compound; space group; case; functional; result
V₂B₃; Cmcm, no. 63; -; DFT (r2SCAN); "G 253 GPa; modulus of elasticity in tension 590 GPa"
IrLuB₄; Cmmm, no. 65; -; DFT (r2SCAN); "mass per unit volume 11.43 g/cm³; energy relative to competing phases -53 meV atom⁻¹; E_coh 6.69 eV/atom; density of states at the Fermi level 0.16 per eV per atom"
VCl₄ (vanadium(IV) chloride); P2/c, no. 13; -; r²SCAN+rVV10; "mass per unit volume 2.72 g/cm³; energy relative to competing phases -19 meV atom⁻¹; E_coh 3.50 eV/atom"
RhTeCl; C2/m, no. 12; -; r²SCAN+rVV10; "mass per unit volume 6.33 g/cm³; energy relative to competing phases -39 meV atom⁻¹; E_coh 3.92 eV/atom"
Rb2NaIO5; I4mm; -; DFT (PBE); net magnetization 0.00 μB per atom
NaBrF2; C2/m; -; DFT (r2SCAN); "G 8.7 GPa; modulus of elasticity in tension 24 GPa"
Cu₆LuO₈Cl; Fm3̄m, no. 225; -; DFT (r2SCAN); formation energy -1.29 eV/atom
Ta3Co2Ni4Ga3; I4/mmm; no spin; DFT (r2SCAN); "G 31 GPa; modulus of elasticity in tension 89 GPa"
ZnCo₂Fe; Fm3̄m, no. 225; -; DFT (r2SCAN); "mass per unit volume 8.71 g/cm³; E_coh 3.95 eV/atom; density of states at the Fermi level 0.897 per eV per atom"
TcReVP; I4̄, no. 82; -; PBEsol, at 300 K with vibrations; V(300 K) from PBEsol including phonons 13.20 Å³/atom
BaSF; C2/m; -; DFT (PBE); net magnetization 0.00 μB per atom
Sc₄YN₅; I4/mmm, no. 139; -; DFT (r2SCAN); formation energy -2.08 eV/atom